Compound; Space group; Theory; Maximum atomic magnetic moment μ_max [Bohr magnetons]; Magnetic polarization J [T]; Energy by which FM order is favored over the best competing order [meV per magnetic atom]
MnMoTeO6; P21212; r2SCAN+U+rVV10; 4.20; 0.00; -10